First-principles data

Nb6AlSb in F4132, 2 + 2 superlattice; PBEsol; enthalpy of formation -0.26 eV per atom